According to PET-OMat-S (machine-learned potential), a neutral Se-site vacancy (site 2 of 4) in triclinic Hf4 S1 Se4 Te3 [P1, No. 1] (24-atom supercell, elemental reference states) (remark: doubtful: it includes the strain energy of another functional's geometry) has a formation energy E_f of 3.4 eV.

At the SevenNet-0 (machine-learned potential) level, a neutral Cr vacancy (site 1 of 2) in Ag2Cr3TaS8 [P2/m] (28-atom cell, from the pure elements) (remark: not the ground state) shows a formation energy E_f of 2.8 eV.

According to hybrid DFT (HSE06), a neutral Au-site vacancy (next to 2 Ag and 6 In) in orthorhombic Ag1 Au2 In2 [Pmmn, No. 59] (30-atom supercell, elemental reference states) (remark: doubtful: it includes the strain energy of another functional's geometry) has a formation energy E_f of 1.0 eV.

At the DFT-PBEsol level, a neutral Bi antisite on the Sb site in triclinic Bi1 Ir1 Sb1 [P1̄, No. 2] (36-atom supercell, elemental reference states) shows a formation energy E_f of 0.6 eV.

At the DFT-PBEsol level, a neutral S-site vacancy (site 3 of 3) in monoclinic S5 Se3 Sn3 W1 [Cm, No. 8] (24-atom supercell, elemental reference states) shows a formation energy E_f of -0.2 eV.

According to DFT (r2SCAN), a neutral Cu-site vacancy in hexagonal Cu1 La1 Ni4 [P6̄m2, No. 187] (36-atom supercell, elemental reference states) has a formation energy E_f of 0.7 eV.

At the PET-OMat-S (machine-learned potential) level, a neutral Zn-site vacancy (site 5 of 5) in orthorhombic Cd1 Se2 Te6 Zn7 [Pmm2, No. 25] (32-atom supercell, elemental reference states) shows a formation energy E_f of 2.2 eV.

At the PET-OMat-S (machine-learned potential) level, a neutral Sb antisite on the P site in tetragonal As1 B4 P1 Sb2 [I4̄2m, No. 121] (40-atom supercell, elemental reference states) shows a formation energy E_f of 1.4 eV.

At the MACE-MPA-0 (machine-learned potential) level, a neutral O interstitial in trigonal Hg1 Se3 Te1 Zn3 [P3m1, No. 156] (32-atom supercell, elemental reference states) shows a formation energy E_f of 0.5 eV.

According to SCAN+rVV10, a neutral Te antisite on the Zr site in trigonal N2 Te1 Zr2 [P3̄m1, No. 164] (30-atom supercell, elemental reference states) (remark: doubtful: it includes the strain energy of another functional's geometry) has a formation energy E_f of 6.7 eV.

At the vdW-DF-cx level, a neutral Sb-site vacancy (next to 2 S and 4 Te) in triclinic S2 Sb6 Te7 [P1̄, No. 2] (30-atom supercell, elemental reference states) (remark: doubtful: it includes the strain energy of another functional's geometry) shows a formation energy E_f of 1.5 eV.

At the hybrid DFT (HSE06) level, a neutral Cu vacancy in Ag7Cu [Cmmm] (32-atom cell, Ag-rich) (remark: doubtful: it includes the strain energy of another functional's geometry) shows a formation energy E_f of 0.8 eV.

At the PET-OMat-S (machine-learned potential) level, a neutral Te-site vacancy in orthorhombic S1 Sn1 Te1 [Imma, No. 74] (36-atom supercell, elemental reference states) shows a formation energy E_f of 0.5 eV.

According to PET-OMat-S (machine-learned potential), a neutral Ru-site vacancy (next to 7 Al, 1 P and 6 Ru) in orthorhombic Al5 P1 Ru6 [Immm, No. 71] (24-atom supercell, elemental reference states) has a formation energy E_f of 1.7 eV.

According to OFR2, a neutral F-site vacancy in tetragonal Ba1 Cu2 F2 S2 Sr1 [P4mm, No. 99] (32-atom supercell, elemental reference states) (remark: doubtful: it includes the strain energy of another functional's geometry) has a formation energy E_f of 6.2 eV.

At the PET-OMat-S (machine-learned potential) level, a neutral Ce antisite on the Ga site (next to 5 Ga) in tetragonal Ce1 Ga6 Pd1 [P4/mmm, No. 123] (32-atom supercell, elemental reference states) shows a formation energy E_f of 1.2 eV.

According to PET-OMat-S (machine-learned potential), a neutral Pd-site vacancy (next to 8 Pd and 4 Sb) in monoclinic Cu2 Pd5 Sb1 [C2/m, No. 12] (32-atom supercell, elemental reference states) has a formation energy E_f of 0.6 eV.

According to DFT (r2SCAN), a neutral Sc antisite on the Zn site in tetragonal Sc1 Zn2 Zr1 [P4/mmm, No. 123] (32-atom supercell, elemental reference states) has a formation energy E_f of 1.6 eV.

According to vdW-DF, a neutral Sn-site vacancy (next to 2 S and 4 Se) in orthorhombic S1 Se3 Sn2 [Pmn2₁, No. 31] (24-atom supercell, elemental reference states) (remark: doubtful: it includes the strain energy of another functional's geometry) has a formation energy E_f of 2.4 eV.

According to hybrid DFT (HSE06), a neutral Ni-site vacancy in hexagonal Ni2 Si3 [P6₃/mmc, No. 194] (Si-rich case, periodic cell with 40 atoms) (remark: doubtful: it includes the strain energy of another functional's geometry) has a formation energy E_f of 1.3 eV.

According to DFT (r2SCAN), a neutral As-site vacancy (site 5 of 6) in triclinic As6 B1 Ga1 In4 [P1, No. 1] (36-atom supercell, elemental reference states) has a formation energy E_f of 1.6 eV.

According to hybrid DFT (HSE06), a neutral P-site vacancy (next to 1 Ga and 3 In) in orthorhombic Ga1 In3 P3 Sb1 [Amm2, No. 38] (32-atom supercell, elemental reference states) (remark: doubtful: it includes the strain energy of another functional's geometry) has a formation energy E_f of 2.9 eV.

According to SevenNet-0+D3(BJ) (machine-learned potential), a neutral Ga self-interstitial in trigonal Ga4 In4 S3 Se5 [P3m1, No. 156] (48-atom supercell, elemental reference states) has a formation energy E_f of 0.6 eV.

At the MACE-MPA-0 (machine-learned potential) level, a neutral Al-site vacancy in orthorhombic gadolinium orthoaluminate (GdAlO₃) [Imma, No. 74] (40-atom supercell, elemental reference states) shows a formation energy E_f of 11.0 eV.